First-principles data

compound	system	theory	remark	result
bare Mo(110) slab	inhibitor layer of 1,2,4-triazole (bound by triazole → C2H3N3*), 1.54 nm² supercell	RPBE//r²SCAN+rVV10	r2SCAN+rVV10 missed its lab check on layers' densities and losses	full-layer coverage, until sites run out or further molecules gain over 2.0 eV less than the first 2.6 molecules per nm²
amorphous SiO2 with 4.1 OH per nm²	inhibitor layer of p-toluidine (bound by toluidine + OH* → C7H8N* + H2O), 1.45 nm² cell	optB88-vdW//r²SCAN+rVV10	r2SCAN+rVV10 missed its lab check on layers' densities and losses; one patch of a glass that a learned potential made; the full layer is unfavourable at 200 °C and 100 Pa; the slab has a lower form; this layer may not form	full-layer coverage, until sites run out or further molecules gain over 0.5 eV less than the first 3.4 molecules per nm²